First-principles data

ZnCd3STe3 (space group No. 8) was studied in PBEsol+D3, where its enthalpy of formation equals -0.36 eV per atom.